DFT results

Task: estimate the rVV10 result for Zn$_{4}$S$_{3}$Se (Pm).
Answer: calculated energy gap 1.64 eV

Q: What does HSE06 give for a two-dimensional structure of GeBiSbTe4?
A: The calculated energy gap is 0.61 eV.